Computed values

compound, method, remark, adsorption energy from the free atom (negative if bound) [eV]
single Mo adatom on Ta(110) with Ga in a quarter of its top layer, RPBE, the same calculation in r2SCAN+rVV10 missed its lab check on metal adatoms; the added element's arrangement is assumed, -4.714
individual Co adatom on top of the second pseudomorphic Co layer on Cu(111), RPBE, the same calculation in r2SCAN+rVV10 missed its lab check on metal adatoms; the added element's arrangement is assumed, -3.425
single Ru adatom on Ru(0001) with a 3:1 Ru:Al mixed surface layer, RPBE, the same calculation in r2SCAN+rVV10 missed its lab check on metal adatoms; functionals disagree on its spin; the added element's arrangement is assumed, -4.780
isolated Pd adatom on W(211), GGA-PBEsol, the same calculation in r2SCAN+rVV10 missed its lab check on metal adatoms, -5.338
a single Cu adatom on Mo(110) with Mg in a quarter of its top layer, r2SCAN+rVV10, this method missed its lab check on metal adatoms; the added element's arrangement is assumed, -3.898